Computed values

Q: What does DFT-r2SCAN give for orthorhombic ScCoGe (Pnma)?
A: The magnetization M is 0.00 Bohr magnetons per atom.

Q: What does r²SCAN+rVV10 give for orthorhombic Ba2ZnS3 (Pnma)?
A: The magnetization M is 0.00 Bohr magnetons per atom.